{"formula": "Ba3SSe2", "sg": "P-3m1", "xc": "PET-OMAD-S (machine-learned potential)", "remark": "without LO-TO splitting", "maximum zone-center phonon frequency (no LO-TO splitting) [cm-1]": 201}
{"formula": "PbBi2SnO6", "sg": "R3, No. 146", "xc": "GGA-PBEsol", "computed Eg (direct) [eV]": 2.377}
{"formula": "Pd2In3", "sg": "P-3m1, No. 164", "case": "uniaxial strain ε = +2.4% along [0001]", "xc": "r²SCAN", "lowest optical phonon frequency at Γ (imaginary shown as negative) [cm-1]": 90.58}
{"formula": "Ti6InSn", "sg": "P-6m2, No. 187", "xc": "r²SCAN+SOC", "formation energy from the elements [eV atom⁻¹]": -0.27}
{"formula": "CsMgZn3Bi3", "sg": "Pmm2, No. 25", "xc": "r²SCAN", "lowest optical phonon frequency at Γ (imaginary shown as negative) [cm-1]": -29.34}
{"formula": "Hf2RhZn", "sg": "P4/mmm, No. 123", "xc": "PET-OMAD-S (machine-learned potential)", "C44 [GPa]": 47.04, "νH": 0.399, "longitudinal acoustic velocity (polycrystalline average) [km/s]": 3.739, "polycrystalline transverse sound velocity [km/s]": 1.535, "Debye temperature from elastic constants [K]": 200.3}
{"formula": "LiSiNO", "sg": "Pmmn", "xc": "GGA-PBEsol", "Debye temperature from elastic constants [K]": 1080}
{"formula": "SiGe7", "sg": "P-4m2, No. 115", "case": "under uniaxial strain of -3% in the [110] direction, other dimensions fixed", "xc": "PET-OMAD-S (machine-learned potential)", "E(ε) − E(0) [meV atom⁻¹]": 6.881, "axial stress under uniaxial loading (tensile positive) [GPa]": -3.307}